First-principles data

Cu (Fm-3m, cubic), decohesion at a (111) layer of vanadium atoms substituting for copper, 4.52 V per nm² or 1 per 4 primitive cells of the plane, neutral cell, cut between atomic planes 2.06 Å apart / DFT-r2SCAN / cohesive stress at a rigid separation of 0.25 Å: 18.9 GPa / cohesive stress at a rigid separation of 0.45 Å: 23.0 GPa / cohesive stress at a rigid separation of 0.5 Å: 23.1 GPa / cohesive stress at a rigid separation of 0.65 Å: 22.2 GPa / cohesive stress at a rigid separation of 0.9 Å: 18.7 GPa / cohesive stress at a rigid separation of 1.4 Å: 11.1 GPa
C (Fd-3m), Ni on C's site, net spin 0 μB at charge +2 and 1 μB at charge +1 / r²SCAN + one-dimensional multiphonon theory with HSE06 coupling (remark: the carrier changes its orbital on the way; such values missed their lab check badly, and real capture can be far faster) / direct multiphonon hole capture cross-section at 300 K, charge state +1: 5.7e-19 cm²
wurtzite AlN with Sc on 41.7% of the cation sites, with the dopants filling whole columns along c, stress-free, Al28Sc20N48 cell, uniform polarization reversal through the layered hexagonal structure / DFT (LDA) / c-axis spontaneous polarization, half the polarization change on switching: 95.4 μC/cm2
2H-AlN, Ta<sub>Al</sub> defect, charge +2, no free-carrier scattering, 1e20 defects/cm³, 300 K, relaxation-time approximation / PBEsol (partly with r²SCAN force constants) + T-matrix and Boltzmann transport (remark: the same calculation in r2SCAN missed its lab check on dopants that give free carriers; the defect's scattering is probably a little low) / frequency below which phonons carry 50% of the heat: 6.6 THz / MFP at the 50% point of the phonon thermal conductivity accumulation function: 40 nm
an N vacancy near the interface of Si2N2O on Si(001), 3.2 Å into the amorphous Si2N2O from interface 2, at a site bonded to 3 Si, Fermi level at the VBM of Si, against N2 molecules / DFT-HSE06 (remark: one site in one model; not checked against measurements) / formation energy for a defect charge of +1: 2.75 eV / formation energy for a defect charge of 0: 4.04 eV / formation energy for a defect charge of -1: 4.92 eV
TaPt2 (Cmcm), r2SCAN structure, axes c < b < a / HSE06 + Boltzmann transport with a constant relaxation time (remark: the same calculation in r2SCAN missed its lab check on Hall coefficients for a constant mean free path) / low-field Hall coefficient R<sub>0</sub> for H ∥ a at T = 295 K: 2.52 ×10⁻¹⁰ m³/C / ordinary low-field Hall coefficient R<sub>H</sub> for B ∥ b at 295 K (negative for electrons): 1.09 ×10⁻¹⁰ m³/C / ordinary Hall resistivity per unit field ρ<sub>H</sub>/B at 295 K for weak B along c (negative for electron-like conduction): 2.42 ×10⁻¹⁰ m³/C / ordinary ⟨R<sub>H</sub>⟩ (295 K, B → 0, orientation average): 2.01 ×10⁻¹⁰ m³/C
native oxide of tungsten, modeled as amorphous WO<sub>3</sub> with 4.1 OH per nm², inhibitor layer of trimethoxy(propyl)silane (bound by Si(nPr)(OMe)3 + H* → SiC5H13O2* + CH4O), 1.46 nm² cell / r²SCAN+rVV10 (remark: this method missed its lab check on layers' densities and losses; one patch of a glass that a learned potential made) / reaction energy per added molecule from 0 to 0.7 per nm²: -0.96 eV / reaction energy per added molecule from 0.7 to 1.4 per nm²: -0.61 eV / reaction energy per added molecule from 1.4 to 2 per nm²: -0.72 eV / reaction energy per added molecule from 2 to 2.7 per nm²: 0.34 eV
ZnGaInO<sub>4</sub> (P2/m, monoclinic), F<sub>i</sub>–F<sub>i</sub> complex, Ga and Zn ordered in rows, charge -1, spin 1/2, about Cs symmetry, nucleus: In with 6 O at 2.15 to 2.24 Å, 4.58 Å from the atom with the most spin, mean of 2 alike / PBEsol on HSE06 geometries (remark: this charge is never the stable one) / ¹¹⁵In nuclear quadrupole coupling constant: 161 MHz / site spin magnetisation (Voronoi-cell integration): 0.002 electrons
aqueous Si–N hydrolysis (cluster: Si(CH<sub>3</sub>)(OH)<sub>2</sub>-NHSiH<sub>3</sub>, model for: SiCN, reagent: H2O, assisting species: H<sub>3</sub>PO<sub>4</sub>), 3 further explicit waters, etchant at 1 mol/L, associative path / ωB97M-V/SMD//B3LYP-D4 (remark: this method missed its lab check) / electronic energy ΔE of the prereaction complex referenced to the free reactants: -53.0 kJ/mol / electronic energy of the Si–O bond-forming first transition state with respect to the separated reactants: -36.2 kJ/mol / ΔE<sub>el</sub>(separated reactants → intermediate adduct): -46.2 kJ/mol / ΔE(TS2, Si–N cleavage + H transfer) vs. separated reactants: -36.3 kJ/mol / electronic energy of the post-reactive complex measured from the reactants at infinite separation: -94.1 kJ/mol
Sc_Ga–V_N complex at the 180° (10-10) domain wall in wurtzite GaN, the zigzag inversion boundary IDB*, charge +1, defect at (0.333, 0.667, 0) and (-0.333, 0.333, 0) of the non-polar parent's cell, one defect per 99 Å² of wall, wall moving held flat / HSE06 on r²SCAN+rVV10 geometries (remark: not checked against measurements; uncorrected for its images' field, which can attract the wall) / E<sub>a</sub> for domain-wall motion past the defect (overall, easy direction): 3.818 eV / overall energy barrier for the domain wall to pass the defect, harder direction: 3.837 eV
BCl<sub>3</sub>/Si(100)-p(2×2), clean surface with buckled dimers, coverage 0.85 per nm², intact / ωB97M-V//r²SCAN+rVV10 (remark: the same calculation in r2SCAN+rVV10 missed its lab check; at best metastable, as a reacted form is lower in r2SCAN+rVV10) / E<sub>ad</sub> (negative values indicate attraction to the surface): -1.18 eV
the gas-phase dissociative electron attachment e⁻ + HfF2(NH2) → HfF(NH2)⁻ + F / B2GP-PLYP-D3(BJ)//ωB97X-D3(BJ) (remark: not checked against measurements) / reaction threshold energy from thermochemistry at 0 K: 6.35 eV
reaction Ti(CH3CH(CH3)O)2(NH2)* + H* → Ti(CH3CH(CH3)O)(NH2)* + CH3CH(CH3)OH* on N/Ti-terminated TiN(100) / harmonic transition-state theory on optB88-vdW//rev-vdW-DF2 (remark: the same calculation in rev-vdW-DF2 missed its lab check on barriers; the saddle is only one stage's, and another may be higher; DFT didn't follow the whole path) / 200 °C forward rate constant per site at unit coverages, log10(k/s⁻¹): -4.8 / 300 °C forward rate constant per site at unit coverages, log10(k/s⁻¹): -1.6 / 400 °C forward rate constant per site at unit coverages, log10(k/s⁻¹): 0.6 / lg(k<sub>rev</sub>/s⁻¹) at 300 °C, site-normalised, unit coverages: 10.1
amorphous SiO<sub>2</sub> bearing 4.1 OH groups per square nanometer, N atom (in C3H10N, which has no bond to the surface; bonded to 2 H and 2 C; donating 2 H bonds to O) of reacted HNEtMe (turned into C3H10N (with H from the slab, with no bond to the surface)), coverage 0.69 per nm² / HSE06 ΔSCF on r²SCAN+rVV10 geometries (remark: its lab check passed, but had no case like this; one small patch, and a learned potential made the glass; the surface is metastable, as it has a lower form; other products may be lower) / BE(N 1s) relative to E<sub>vac</sub> of the surface prior to adsorption (single-line experimental calibration): 406.89 eV
Si<sub>32</sub>C<sub>16</sub>O<sub>48</sub>H<sub>32</sub> model of organosilicate glass (SiCOH) in which one bridge in four is CH<sub>2</sub>, reaction Si-O + H2 → Si-H + H-O of one molecule with one Si-O bond, at one 1.62 Å bond picked as typical, with the attacked Si bonded to 3 O and 1 C, and the leaving O to 2 Si at an angle of 138° to the bond / r²SCAN+rVV10 (remark: the glass is a bond-switching model) / calculated zone-center band gap of the bare supercell before adding the molecule: 5.35 eV / calculated Γ-point band gap of the supercell in the pre-reaction complex: 5.38 eV / calculated zone-center band gap of the transition-state supercell: 5.01 eV / calculated band gap E<sub>g</sub> of the simulation cell (Γ point, product): 5.35 eV
splitting of cyclo[CH(O)CHCH<sub>2</sub>CH<sub>2</sub>CHCH] into cyclohexa-1,3-diene and atomic oxygen on iridium (211) (all species adsorbed), chd: 1,3-cyclohexadiene / RPBE//rev-vdW-DF2 / forward activation barrier from the adsorbed reactant: 1.18 eV
interstitial B at the coincidence interface of tetragonal WSi2(110) with Ti-terminated TiN(111), one solute atom per 0.71 nm², matched at 4:9 surface cells, rotated by 0.2°, TiN strained by 1.2% and 0.4% / DFT-r2SCAN (remark: not checked against measurements; an idealized interface, with no sites tried inside the TiN) / interstitial segregation energy from bulk WSi<sub>2</sub> at the lowest-energy segregation site (negative if exothermic): -2.59 eV
metal–ligand bond scission on Rh(111) (Rh(cyclo[C(CHCH<sub>3</sub>)CHCHCHCH])(cod)* → Rh(cod)* + cyclo[C(CHCH<sub>3</sub>)CHCHCHCH]*), cod: 1,5-cyclooctadiene / r²SCAN+rVV10//rev-vdW-DF2 (remark: this method puts whole depositions too far uphill; the slab's lower magnetic state isn't used) / reaction energy with each species adsorbed separately: -0.78 eV
TS2 of the aqueous Si(OSiH<sub>3</sub>)(OH)<sub>2</sub>-OSiH<sub>3</sub> + H2O reaction assisted by H<sub>2</sub>SO<sub>4</sub> (Si–O cleavage, cluster model of SiO<sub>2</sub>), 3 further explicit waters, etchant at 1 mol/L, its parts already together, associative path; at this point: 2 H transfers / ωB97M-V/SMD//B3LYP-D4 / Wiberg bond order between the central Si and the leaving O: 0.41 / q<sub>IAO</sub>(central Si): 1.88 e / IAO partial charge of the leaving oxygen atom: -0.85 e
Gd-doped m-Hf<sub>0.25</sub>Zr<sub>0.75</sub>O<sub>2</sub> (P21/c), 12.5 cat% Gd, with 3.12% compensating O vacancies, stress-free, one quasi-random Zr21Hf7Gd4O62 cell / DFT-r2SCAN (remark: not checked against measurements) / orientationally averaged ε<sub>∞</sub>: 4.65
oxidation of the Ge–H bond in Ge(OH)<sub>3</sub>-H by HO<sub>2</sub>⁻ in water, 3 further explicit waters, etchant at 1 mol/L, multistep oxidation / r²SCAN-D4/SMD//B3LYP-D4 (remark: this method missed its lab check) / free energy of the pre-reaction complex with respect to the isolated reactants at 25 °C: -9.3 kJ/mol / G<sub>rel</sub> of the 1st TS (forming Ge–O bond, 25 °C, zero at separated reactants): 12.7 kJ/mol / Gibbs free energy of the intermediate (adduct) relative to the separated reactants at 25 °C: -7.5 kJ/mol / free energy of the second transition state (formation of the H-O bond with cleavage of the Ge-H and O-O bonds) with respect to the isolated reactants at 25 °C: 42.6 kJ/mol / ΔG of the product complex vs. separated reactants (25 °C): -378.5 kJ/mol
SiH<sub>3</sub>CH<sub>2</sub>CHCH<sub>2</sub> surface species on a NiSi<sub>2</sub>(111) slab with silicon termination / detailed balance with unit sticking on r²SCAN+rVV10//rev-vdW-DF2 (remark: the same calculation in rev-vdW-DF2 missed its lab check on binding energies) / log₁₀ of the desorption rate coefficient in s⁻¹ at 200 °C: 5.9 / log₁₀ of the desorption rate coefficient in s⁻¹ at 300 °C: 8.0 / log₁₀ of the desorption rate coefficient in s⁻¹ at 400 °C: 9.5
amorphous In-Ga-Zn oxide (In:Ga:Zn = 2:2:1), In atom (bonded to 6 O; 3.12 Å from the defect) at interstitial H (charge -1; as H on metal; nearest metals In at 1.9 Å, In at 2.0 Å, In at 2.8 Å, In at 3.1 Å and In at 3.4 Å) / HSE06 on r²SCAN geometries (remark: such values missed their lab check, which had only other elements; a learned potential made the glass; usually not the lowest form at this charge; the sign means little, as η is near 1) / C_Q(¹¹⁵In): -159 MHz
conversion of the ring species cyclo[C(CHCH)CCHCHCHCH]* to cyclo[C(CCH)CCHCHCHCH]* with release of H* onto Ru(10-15) / optB88-vdW//rev-vdW-DF2 (remark: the same calculation in rev-vdW-DF2 missed its lab check) / forward activation barrier from the adsorbed reactant: 0.27 eV
Au<sub>7</sub>K<sub>4</sub>Ge<sub>2</sub> (R-3m, rhombohedral), r2SCAN structure / HSE06 + Boltzmann transport with a constant mean free path (remark: not checked against measurements) / three-axis-averaged transverse orbital Δρ/ρ(0) at Bℓ = 100 T nm (ℓ the mean free path): 1.8 % / three-axis-averaged transverse orbital Δρ/ρ(0) at Bℓ = 1000 T nm (ℓ the mean free path): 42 % / ordinary (orbital) longitudinal magnetoresistance averaged over three axes at a field–mean-free-path product of 100 T nm: 1.1 % / ordinary (orbital) longitudinal magnetoresistance averaged over three axes at a field–mean-free-path product of 1000 T nm: 32 %
amorphous indium gallium zinc oxide (In:Ga:Zn = 1:4:1 in atomic ratio) with interstitial oxygen, at a site where it rests at charge 0 as a peroxide ion, with O bonded to Zn at 1.96 Å, Ga at 2.08 Å, and O bonded to Ga at 1.88 Å, Zn at 2.08 Å / HSE06 (relaxed in HSE06) (remark: a learned potential made the glass; not checked against measurements, and a related check on crystals missed; one site in one model) / (-1/0) level's depth below the conduction band minimum: 0.58 eV / (-2/-1) level's depth below the conduction band minimum: 1.13 eV / (-2/0) level relative to the valence band maximum: 2.21 eV / acceptor ionization energy (-1/0): 2.49 eV / (-2/-1) level relative to the valence band maximum: 1.94 eV
Al-substituting Mg at the [001] symmetric tilt Σ5 (310) grain boundary in CsCl-type RuAl, one solute atom per 0.84 nm² / DFT-r2SCAN (remark: not checked against measurements) / change in Griffith work of interfacial separation per solute atom (Rice-Wang, negative if embrittling), solute at the energetically preferred site on either fracture surface: -0.43 eV / change in work of separation per unit area (solute at its most stable site on either fracture surface): -0.08 J/m2 / free-surface segregation energy ΔE<sub>seg</sub>^FS in RuAl, relative to the solute on a substitutional bulk site, for the most stable site on either fracture surface (negative = segregation favored): -1.49 eV
reaction of Al(CH<sub>3</sub>CH(CH<sub>2</sub>)CH<sub>3</sub>)2* with CuI* to form Al(CH<sub>3</sub>CH(CH<sub>2</sub>)CH<sub>3</sub>)2I* and Cu* on aluminum-terminated θ-CuAl<sub>2</sub>(001) / optB88-vdW//rev-vdW-DF2 (remark: the same calculation in rev-vdW-DF2 missed its lab check; the barrier may be too low, as DFT didn't follow the whole path) / E<sub>TS</sub> − E<sub>IS</sub>, with the reactants adsorbed separately as the initial state: 0.92 eV
monoclinic P21/c HfO<sub>2</sub> with uncompensated V_O on 1.56% of the O sites, stress-free, Hf32O63 cell / r²SCAN+rVV10 (remark: not checked against measurements) / calculated VBM–CBM gap (counting any defect levels): 2.0 eV
rutile GeO<sub>2</sub>, Cu<sub>Ge</sub> defect, charge -1, spin 1, about D2h symmetry, nucleus: Ge with 6 O at 1.84 to 1.92 Å, 2.85 Å from the atom with the most spin, mean of 2 alike / DFT-HSE06 (remark: the isotropic part lacks core polarization) / ⁷³Ge isotropic HF parameter a: 4.83 MHz / anisotropic ⁷³Ge hyperfine coupling constant b (A∥ = a + 2b): 0.07 MHz
NH<sub>2</sub>/NH-terminated amorphous Si<sub>3</sub>N<sub>4</sub> (4.3 NH<sub>2</sub>/nm², 4.3 NH/nm²), RuO4 adsorbed on a full inhibitor layer of acetylacetone (enol) (bound by Hacac + NH2* → C5H7O2* + NH3; 3.4 per nm²), 1.16 nm² cell / r²SCAN+rVV10 (remark: one patch of a glass that a learned potential made; the slab has a lower form) / nearest-neighbor distance from the molecule's Ru to inhibitor H: 3.03 Å / precursor Ru height above the top non-hydrogen atom of the undisturbed layer: 1.0 Å / net Bader charge of the adsorbed molecule: -0.19 e
m-ZrO<sub>2</sub>, F<sub>i</sub>–H<sub>i</sub> complex, charge +1, spin 1/2, about C1 symmetry, nucleus: Zr with 7 O at 2.05 to 2.28 Å, 4.29 Å from the atom with the most spin / PBEsol on HSE06 geometries (remark: the isotropic part lacks core polarization) / ⁹¹Zr anisotropic hyperfine coupling constant b (A∥ = a + 2b): -3.65 MHz